According to CCSD(T)//ωB97X-D3(BJ), the gas-phase dissociative electron attachment e⁻ + SiCl(OEt) → SiCl⁻ + OEt (remark: not checked against measurements; a structure keeps a stray imaginary mode) has a thermochemical threshold at 0 K of 3.62 eV.
According to r2SCAN+rVV10, the removal of one surface atom as H2O(g) on rearranged bare β-Ga₂O₃(010) after hydrogen adsorption to a coverage of 20.4 nm⁻² (1.37 nm² surface cell) (remark: not checked against measurements; a rebuilt layer, which a real surface needn't reach; an upper bound) has a removal energy at the easiest site found, with any ligands taken from the surface of 0.64 eV.
At the rev-vdW-DF2//r2SCAN+rVV10 level, HfCl4 adsorbed on a full inhibitor layer of acetylacetone (enol) (bound by Hacac → C5H7O2* + ½ H2; 2.7 per nm²) on bare Cu(111) slab (1.48 nm² supercell) (remark: not checked against measurements; the inhibitors move aside, over an unknown barrier) shows a molecular adsorption energy, E(surface + molecule) − E(surface) − E(molecule) of -1.73 eV.
At the DFT-r2SCAN level, antipolar orthorhombic (Pbca) HfO2 with Sc on 12.5% of the cation sites and compensating vacancies on 3.12% of the O sites (stress-free, one quasi-random Hf28Sc4O62 cell) (remark: not checked against measurements) shows a relative energy (polar Pca2_1 phase = 0) of -9.2 meV per formula unit.
At the scalar-relativistic r2SCAN level, the carbon–lanthanum neutral-atom pair in isolation (zero of energy at infinitely separated atoms, lowest electronic state obtained) (remark: not checked against measurements) shows a pair interaction energy at an interatomic distance of 0.15 Å of 10990.8 eV, a pair interaction energy at an interatomic distance of 0.2 Å of 6298.3 eV, a pair interaction energy at an interatomic distance of 0.25 Å of 3880.6 eV, a pair interaction energy at an interatomic distance of 0.3 Å of 2553.7 eV, a pair interaction energy at an interatomic distance of 0.35 Å of 1775.0 eV and a pair interaction energy at an interatomic distance of 0.4 Å of 1276.1 eV.
According to ωB97M-V//ωB97X-D3(BJ), gaseous SiH(OH) (name: hydrido(hydroxo)silicon) has a Si(3p) character of the hole left by vertical ionisation of 44 %, a Si(3s) character of the hole left by vertical ionisation of 26 %, a H(1s) character of the hole left by vertical ionisation of 15 %, an O(2p) character of the hole left by vertical ionisation of 11 % and a hole-orbital RMS radius (vertical ionisation) of 1.6 Å.
According to ωB97X-D3(BJ), gaseous AlCl(NH3)⁺ (doublet, cation of: amminechloroaluminium) has a Hirshfeld charge of the aluminum atom of 0.66 e, a Hirshfeld charge of the chlorine atom of -0.11 e, a Hirshfeld fragment charge of the coordinated ammonia molecule of 0.45 e, an integrated spin density on the Al atom (Hirshfeld partitioning) of 0.82, an integrated spin density on the Cl atom (Hirshfeld partitioning) of 0.09 and a Hirshfeld spin population on coordinated ammonia of 0.09.
At the r2SCAN-D4//ωB97X-D3(BJ) level, the gas-phase dissociative electron attachment e⁻ + GaF3(OMe2) → GaF2(OMe2) + F⁻ (remark: not checked against measurements) shows a thermochemical threshold at 0 K of 2.21 eV.
At the DFT-PBEsol level, a pseudomorphic Co overlayer on Al(110) (remark: the same calculation in r2SCAN+rVV10 missed its lab check on wetting) shows an energy to add 2 monolayers together from the unstrained bulk metal, per cell with one atom in each of 1.08 eV.
At the PBE0-D4//rev-vdW-DF2 level, solid Zr(C8H13O3)2(OiPr)2 (C8H13O3 has SMILES CC([O-])=CC(=O)OC(C)(C)C) (molecular crystal in C2/c with Z = 2 in the primitive cell, ordered approximant of a disordered structure) (remark: the same calculation in rev-vdW-DF2 missed its lab check on differences between like compounds) shows an electronic energy change on sublimation (no vibrational terms) of 122.1 kJ/mol, a ΔH_subl at 298 K (est., static energy less 2RT) of 117.1 kJ/mol and a D4 vdW part of the vibrationless sublimation energy of 139.0 kJ/mol.
According to scalar-relativistic PBE0, the boron–oxygen neutral-atom pair in isolation (lowest electronic state found, classical scattering, repulsive part of the potential, vs. center-of-mass energy) (remark: not checked against measurements) has a σm at 100 eV of 1.13 Å², a σm at 300 eV of 0.561 Å², a σm at 1000 eV of 0.195 Å² and a σm at 3000 eV of 0.0628 Å².
At the r2SCAN+rVV10 level, one H2 molecule in porous organosilicate glass (SiCOH) with two methyl groups to three Si (modelled as Si27C18O45H54) (at one cell's lowest site, centred 2.7 Å from the nearest atom of the undisturbed glass, closest contact H to H 2.56 Å, at rest) (remark: the glass is a bond-switching model) shows a net charge of the molecule from Bader analysis of 0.01 e, an intramolecular bond length of 0.745 Å, a maximum host-atom displacement of 0.08 Å and a glass-network distortion energy ΔE_dist of 0.00 eV.
At the PBE0-D3(BJ)//ωB97X-D3(BJ) level, the gas-phase ion-pair formation e⁻ + GeCl3(OEt) → GeCl3⁻ + OEt⁺ (rearranged) + e⁻ (remark: not checked against measurements) shows a thermochemical threshold at 0 K of 6.07 eV.
At the r2SCAN with HSE06 band edges level, interstitial P in Dy2O3 in Ia-3 (with the pure elements as reservoirs) (remark: a lower state may be missing; an unsure finite-size correction; the guest's 4f shell is frozen; not checked against measurements) shows a defect formation energy at mid-gap of 2.30 eV and a most stable charge state with the Fermi level at midgap of 3 e.
At the r2SCAN+rVV10 level, 1,3-dimethylimidazol-2-ylidene adsorbed on Ru(0001), with a quarter layer of O in hcp hollows (2×2) (undissociated, 0.99 molecules/nm²) (remark: a bond of the surface opens) shows a net atoms-in-molecules (Bader) charge on the adsorbate of 0.76 e and a ΔΦ_ads of -1.67 eV.
According to DFT-r2SCAN, an N dangling bond (backed by two Si) near the interface of Si3N4 on the polar faces of Al0.25Ga0.75N (2.7 Å into the amorphous Si3N4 from interface 1, the metal face, (0001), of Al0.25Ga0.75N against Si3N4, total charge 0, reaction: N• + H2 → N-H + H) (remark: one path at one site in one model; the released atom ends up bonded, not free; not checked against measurements) has an ETS − EIS of 0.19 eV, an energy of the transition state relative to the final state of 1.68 eV and a reaction energy, ΔE of -1.50 eV.
According to ωB97M-V/SMD//B3LYP-D4, the aqueous cleavage of the Si-Si bond of Si(SiH3)(PH2)(OH)-SiH3 (a cluster model of silicon with phosphorus) by F⁻ (3 further explicit waters, etchant at 1 mol/L, associative path) (remark: this method missed its lab check) has a gas-phase electronic term ΔE‡_gas of the Gibbs energy of activation at 25 °C of -94.9 kJ/mol, a continuum solvation contribution to the Gibbs energy of activation at 25 °C of 95.9 kJ/mol, a ΔZPVE term in ΔG‡ (25 °C) of 6.7 kJ/mol, a thermal enthalpy term ΔH‡_therm of the Gibbs energy of activation at 25 °C of -1.9 kJ/mol and a contribution of the entropy of activation to ΔG‡ at 25 °C (−TΔS‡) of 59.5 kJ/mol.
According to harmonic transition-state theory on optB88-vdW//rev-vdW-DF2, *CHOH → *CH + *OH on the Si-terminated (110) facet of Mo₅Si₃ (remark: the same calculation in rev-vdW-DF2 missed its lab check on barriers) has a decadic logarithm of the forward rate coefficient in s⁻¹ at 200 °C of 13.0, a decadic logarithm of the forward rate coefficient in s⁻¹ at 300 °C of 13.0, a decadic logarithm of the forward rate coefficient in s⁻¹ at 400 °C of 13.1 and a log10 of the reverse rate constant in s⁻¹ at 300 °C, per site at unit coverages of -0.6.
At the a collision-limit estimate on PBE0-D3(BJ) with Lindemann falloff level, the gas-phase reaction BHBr2 → BBr2 + H (remark: not checked against measurements) shows a log10 of an upper bound on the rate constant in s⁻¹ at 300 °C, in 100 Pa of N₂ of -25.0.
According to transition-state theory on r2SCAN+rVV10, the reaction C2H3O2* + H* → CH4 + CO2* at a full inhibitor layer of acetic acid (bound by AcOH + NH2* → C2H3O2* + NH3; 4.3 per nm²) on a-Si₃N₄ surface bearing 4.3 NH₂ groups and 4.3 NH groups per nm² (1.16 nm² supercell) (remark: this method missed its lab check on layers' densities and losses; its edge-sharing tetrahedra may be unusually reactive; one patch of a glass that a learned potential made; the slab has a lower form; with estimated vibrations) has a forward Arrhenius parameter lg(A/s⁻¹) at 250 °C of 13.2 and a log10 k_fwd (k_fwd in s⁻¹) at 250 °C of -22.2.
At the ωB97M-V/SMD//B3LYP-D4 level, the second intermediate in the aqueous cleavage of the Si-Ge bond of SiH(GeH3)F-GeH3 (a cluster model of SiGe) by OH⁻ (3 further explicit waters, etchant at 1 mol/L, associative path; at this point: with the bond broken and a new group on the center) shows a q_IAO(central Si) of 1.31 e, an intrinsic atomic orbital (IAO) charge of the departing germanium of -0.41 e and a Si-O Wiberg bond order (new bond) of 0.80.
According to DFT-r2SCAN, an O atom (bonded to 1 In and 3 Zn; 3.74 Å from the defect) at interstitial H (charge +1; as a hydroxyl; nearest metals Zn at 2.3 Å, Zn at 2.5 Å, Ga at 2.5 Å, In at 2.9 Å and Ga at 3.0 Å) in a-InGaZnO (In:Ga:Zn = 1:1:2) (remark: such values missed their lab check; a learned potential made the glass) has a ¹⁷O C_Q of -2.72 MHz and an asymmetry ηQ of the quadrupole coupling tensor of 0.84.
According to ωB97X-D3(BJ), gaseous WCp⁻ (triplet, anion of: (cyclopentadienyl)tungsten) (remark: a ground state's spin is unsure) has a zero-point vibrational energy of 2.218 eV.
At the PBEsol on HSE06 geometries level, Al substituting for Ti in anatase TiO₂ (charge 0, spin 1/2, about Cs symmetry, nucleus: Al with 6 O at 1.85 to 1.94 Å, part of the defect, 1.94 Å from the atom with the most spin) (remark: a lower, rearranged state exists; the isotropic part lacks core polarization) shows an isotropic component of the aluminum-27 hyperfine interaction of -16.5 MHz and a ²⁷Al dipolar hyperfine coupling b (A∥ = a_iso + 2b) of 0.78 MHz.
At the rev-vdW-DF2 level, CH₃CH₂C on the silicon-terminated PtSi(011) surface, Miller index referred to axes b < a < c (remark: the surface itself rearranges) shows a shortest adsorbate-to-substrate C–Si bond distance of 1.86 Å, a shortest adsorbate-to-substrate C–Pt bond distance of 2.42 Å, a d_max(C-C) within the adsorbate of 1.53 Å and a maximum C–H bond distance in the adsorbate of 1.11 Å.
According to HSE06 on r2SCAN geometries, a Ga atom (bonded to 4 O; 3.99 Å from the defect) at interstitial H (charge +1; as a hydroxyl; nearest metals Zn at 2.3 Å, Ga at 2.4 Å, In at 2.5 Å, In at 2.8 Å and Zn at 3.0 Å) in a-InGaZnO₄ (cooling rate 3 K/ps) (remark: such values missed their lab check; a learned potential made the glass; includes a lasting rearrangement of the glass) has a ⁷¹Ga quadrupole coupling constant (C_Q) of 24.8 MHz.
At the PBE0-D3(BJ)/SMD//B3LYP-D4 level, Si-Br bond scission by HF in the halogen-etched Si model cluster SiH₂(SiH₃)-Br in water (with 3 extra explicit water molecules and 1 M etchant, via an associative route) (remark: this method missed its lab check; rough, as its top isn't a saddle) shows a largest free energy barrier at 25 °C measured from the reactants or any preceding minimum of 37.1 kJ/mol and a log10(k_Eyring/s⁻¹) per bond at 25 °C with 1 mol/L etchant of 6.3.
At the DD-PBE0 on HSE06 geometries level, Sb substituting for Ga in wurtzite GaN in P6₃mc (charge +1, spin 1/2, about C3v symmetry, nucleus: N with 3 Ga at 1.97 Å and 1 Sb at 2.07 Å, 3.44 Å from the atom with the most spin, mean of 3 alike) shows a ¹⁴N isotropic hyperfine coupling constant of 65.4 MHz, a dipolar hyperfine coupling T of ¹⁴N (A∥ = A_iso + 2T) of 7.07 MHz, a CQ(¹⁴N) of 1.00 MHz and a net spin within the atom's Voronoi cell of 0.141 electrons.
According to transition-state theory on r2SCAN+rVV10, the reaction Ti-O + H2O → Ti-OH + H-O of one molecule with one Ti-O bond in amorphous TiSi2O6 (at one 1.81 Å bond picked as typical, with the attacked Ti bonded to 4 O, and the leaving O to 1 Si and 1 Ti at an angle of 155° to the bond) (remark: not checked against measurements; a learned potential made the glass; other bonds change too; may be several orders of magnitude too high; the search is unsure in glasses with a metal; the attacked bond doesn't fully break; no tunnelling or back reaction) has a log10 of the rate constant in s⁻¹ from the pre-reaction complex at 25 °C of 1.1 and a log₁₀ k_eff (effective rate per bond in s⁻¹, equilibrium with 1 bar gas, 25 °C) of 0.8.
According to r2SCAN with HSE06 band edges + a polaron self-interaction correction, Al on Li's site in ferroelectric LiNbO3 in R3c (in the growth that favours it most, with chemical potentials relative to the elements of -2.98 eV for Al and -1.97 eV for Li) (remark: not checked against measurements) has a formation energy E_f of the defect with charge +1 for a Fermi level at the top of the valence band of -3.10 eV.
According to RPBE//rev-vdW-DF2, SiHCl2 adsorbed on Si-terminated tetragonal MoSi2(112) precovered with 4.0 N(CH3)2 per nm² (surface cell area 1.24 nm²) (remark: the same calculation in rev-vdW-DF2 missed its lab check on clean surfaces; an adsorbed state may be short-lived) has an E_ads − E_ads(clean surface), positive if weaker of 1.70 eV.
At the B2GP-PLYP-D3(BJ)//ωB97X-D3(BJ) level, the gas-phase dissociation CuCp(NH3) → Cu(NH3) + Cp (remark: not checked against measurements) shows a bond cleavage energy at 0 K of 3.36 eV.